Simulation summary

Calculations on Li3InGa intermetallic (R3m) with DFT-PBEsol yield a lattice constant a of 4.525 Å, a lattice constant c of 14.14 Å, a density of 4.080 g/cm³, a mean distance to the nearest neighbour of 2.741 Å and a shortest distance between two atoms of 2.720 Å.

With MACE-MPA-0 (machine-learned potential), we obtain for Zn_Pt in L12 Pt3Ti (1 in 24) a substitution energy of 0.68 eV.

With r2SCAN+rVV10, we obtain for S_Sb (site 3 of 6) in Ga7AsSb6 (Cm) (1 in 18) (remark: doubtful) a density of states within about 0.4 eV of the Fermi level of 0.087 states/eV per atom.

Calculations on manganese silver iridium nitride (Mn9AgIr2N3) (P-3m1) with DFT-PBE yield a volume of 12.2 Å³ per atom.

With rev-vdW-DF2, we obtain for tantalum tungsten sulfide (TaWS4) (P-6m2) a formation energy of -1.07 eV per atom.

With MACE-MPA-0+D3(BJ) (machine-learned potential), we obtain for a nanosheet of epsilon-GaSe (2 layers) a cleavage energy of 0.34 J/m².

Calculations on a neutral Rh vacancy in Y2RhZn (P4/mmm) (32-atom cell, from the pure elements) with DFT-PBE yield a formation energy of 1.88 eV.

Calculations on neutral V_Sb (site 1 of 2) in In5P2AsSb2 (P1) (30-atom cell, from the pure elements) with DFT-r2SCAN yield a formation energy of 2.38 eV.